Calculated properties

Crystal & Symmetry & Method & Result \\
\hline
ordered Bi₂Te₁.₅S₁.₅ & No. 160 & r2SCAN+rVV10 & one-dimensional r.m.s. amplitude of vibration of bismuth atoms at 0 K 0.038 angstrom; one-dimensional r.m.s. amplitude of vibration of tellurium atoms at 0 K 0.040 angstrom; one-dimensional r.m.s. amplitude of vibration of sulfur atoms at 0 K 0.058 angstrom \\
Mo₂CoB₂ & No. 71 & r²SCAN & one-dimensional r.m.s. amplitude of vibration of molybdenum atoms at 0 K 0.029 angstrom; one-dimensional r.m.s. amplitude of vibration of cobalt atoms at 0 K 0.036 angstrom; one-dimensional r.m.s. amplitude of vibration of boron atoms at 0 K 0.055 angstrom \\
CsAgBr₂ & No. 63 & r2SCAN+rVV10 & one-dimensional r.m.s. amplitude of vibration of cesium atoms at 0 K 0.052 angstrom; one-dimensional r.m.s. amplitude of vibration of silver atoms at 0 K 0.056 angstrom; one-dimensional r.m.s. amplitude of vibration of bromine atoms at 0 K 0.055 angstrom \\
Li₂SeO₄·H₂O & No. 4 & r²SCAN & one-dimensional r.m.s. amplitude of vibration of lithium atoms at 0 K 0.084 angstrom; one-dimensional r.m.s. amplitude of vibration of hydrogen atoms at 0 K 0.157 angstrom; one-dimensional r.m.s. amplitude of vibration of selenium atoms at 0 K 0.041 angstrom; one-dimensional r.m.s. amplitude of vibration of oxygen atoms at 0 K 0.071 angstrom \\
Pt2Se3S & P-3m1 & r2SCAN+rVV10 & one-dimensional r.m.s. amplitude of vibration of platinum atoms at 0 K 0.029 angstrom; one-dimensional r.m.s. amplitude of vibration of selenium atoms at 0 K 0.039 angstrom; one-dimensional r.m.s. amplitude of vibration of sulfur atoms at 0 K 0.046 angstrom \\
SrMg₂Pt & No. 63 & r²SCAN & one-dimensional r.m.s. amplitude of vibration of strontium atoms at 0 K 0.047 angstrom; one-dimensional r.m.s. amplitude of vibration of magnesium atoms at 0 K 0.061 angstrom; one-dimensional r.m.s. amplitude of vibration of platinum atoms at 0 K 0.036 angstrom \\
BaSrGeO₄ & No. 19 & r²SCAN & one-dimensional r.m.s. amplitude of vibration of barium atoms at 0 K 0.039 angstrom; one-dimensional r.m.s. amplitude of vibration of strontium atoms at 0 K 0.040 angstrom; one-dimensional r.m.s. amplitude of vibration of germanium atoms at 0 K 0.036 angstrom; one-dimensional r.m.s. amplitude of vibration of oxygen atoms at 0 K 0.066 angstrom \\
Sc₅GeTe₄ & No. 87 & r²SCAN & one-dimensional r.m.s. amplitude of vibration of scandium atoms at 0 K 0.051 angstrom; one-dimensional r.m.s. amplitude of vibration of germanium atoms at 0 K 0.043 angstrom; one-dimensional r.m.s. amplitude of vibration of tellurium atoms at 0 K 0.038 angstrom \\